First-principles data

PET-OMat-S (machine-learned potential) gives Zn substituting for In in Ti3Cu4In (P4/mmm) (1 in 4) a substitution energy E_sub of -0.13 eV.
DFT (PBEsol) gives Ge_P (next to 1 Ga and 3 In) in InGa2P3 (#31) (1 in every 12 substituted) a substitution energy E_sub of 1.37 eV.